When Ca3Sn2N2 (space group I4/mmm) is calculated with DFT-r2SCAN, the ω_p is 4.12 eV, the RMS Fermi velocity is 6.79 ×10⁵ m/s, the resistivity–mean free path product (ρλ) is 21.4 ×10⁻¹⁶ Ω m², the minimum plasma frequency is 1.81 eV, the largest intraband plasma frequency is 4.87 eV and the figure of merit ρλ along the optimal transport axis is 16.0 ×10⁻¹⁶ Ω m².